First-principles data

When Mn3Co2O8 (P63mc) is calculated with r2SCAN (remark: not the ground state; doubtful: the cell isn't fully relaxed), the average electron effective mass is 2.30 m_0. We ran LDA on ordered AgBr0.75Cl0.25 (Amm2) and found that its average electron effective mass is 0.19 m_0. When LiCaScF6 (P3) is calculated with PBEsol (remark: doubtful), the average electron effective mass is 4.33 m_0. When Ga2InAg3S6 (C2/m) is calculated with PBEsol (remark: doubtful: it relaxed to a cell whose proportions differ from the given one's by over 8%), the average electron effective mass is 0.17 m_0. When Cd2Mg2KAs3 (R-3m) is calculated with r2SCAN, the average electron effective mass is 0.07 m_0. We ran mBJ on VAgMgO4 (I-4) and found that its average electron effective mass is 2.58 m_0. We ran GLLB-SC on Mg2SrAsP (P-3m1) (superlattice, 2/2 stacking) and found that its average electron effective mass is 0.42 m_0. When Ge2Bi2S5 (P-3m1) is calculated with HSE06, the average electron effective mass is 0.23 m_0. We ran LDA on GaAuHf (F-43m) and found that its average electron effective mass is 0.37 m_0. When CdCaNH (P63mc) is calculated with MS-B86bl, the average electron effective mass is 0.25 m_0. When LuH2Cl (R-3m) is calculated with r2SCAN+D3(BJ), the average electron effective mass is 0.71 m_0. We ran r2SCAN on In2Al4P5As (P3m1) and found that its average electron effective mass is 0.34 m_0. When B4P2AsSb (Amm2) is calculated with SCAN+rVV10 (remark: doubtful), the average electron effective mass is 0.39 m_0. We ran r2SCAN on Ca3SrNb2O9 (P-3m1) and found that its average electron effective mass is 0.74 m_0. When Cs3KPb4O6 (R3) is calculated with r2SCAN, the average electron effective mass is 0.41 m_0. When InTl2CsBr4 (P2/m) is calculated with PBEsol (remark: doubtful), the average electron effective mass is 0.36 m_0. When CdZnMg2S4 (I-4) is calculated with r2SCAN, the average electron effective mass is 0.24 m_0. We ran r2SCAN on BaCdO2 (R-3m) and found that its average electron effective mass is 0.30 m_0. When HgMg2SSe2 (P3m1) is calculated with HISS+SOC, the average electron effective mass is 0.16 m_0. We ran BEEF-vdW on IrPTe (Pca21) and found that its average electron effective mass is 0.76 m_0. When Ti3GeN4O2 (P1) is calculated with r2SCAN (remark: doubtful), the average electron effective mass is 2.47 m_0. We ran LDA on Cu2LiNaBr4 (I222) and found that its average electron effective mass is 0.51 m_0. We ran r2SCAN+D3(BJ) on Hf2SnS3Se3 (P3m1) and found that its average electron effective mass is 0.48 m_0. We ran PBEsol on SnPb3Te4 (R-3m) (remark: doubtful) and found that its average electron effective mass is 0.12 m_0. We ran vdW-DF3-opt2 on RbNa2AgSO (Pmn21) and found that its average electron effective mass is 0.60 m_0. We ran PBEsol on Al4S2Te3Se (P1) and found that its average electron effective mass is 0.38 m_0. When AlGaInP3 (P3m1) is calculated with SCAN+rVV10, the average electron effective mass is 0.15 m_0. When InGa2PAs2 (Cm) is calculated with PBEsol, the average electron effective mass is 0.03 m_0. When Mg2AuGaSe4 (I-42m) is calculated with AM05, the average electron effective mass is 0.11 m_0. We ran GLLB-SC on BeZn2CdS4 (P-42m) and found that its average electron effective mass is 0.24 m_0. When GaNaGeO4 (I-4) is calculated with SCAN+rVV10, the average electron effective mass is 0.40 m_0. When IrNaS2 (R3m) is calculated with mBJ, the average electron effective mass is 0.53 m_0.